First-principles data

Compound, Symmetry, Functional, Main component Vzz of the EFG tensor at Ga [×10²¹ V/m²], EFG asymmetry parameter η at the Ga site, Magnitude of CQ(Ga) [MHz], max. NQR freq. (Ga) [MHz], Main component Vzz of the EFG tensor at C [×10²¹ V/m²], EFG asymmetry parameter η at the C site
trigonal GaZr3CN, P-3m1, r²SCAN, -16.3, 0.00, 67.4, 33.7, 0.53, 0.00